First-principles data

Compound & Case & Theory & Substitutional energy [eV] \\
\hline
CaSiO$_{3}$-walstromite & Bi$_\text{Ca}$ (site 1 of 3), substitution level 1/6 & hybrid DFT (HSE06) & 6.80 \\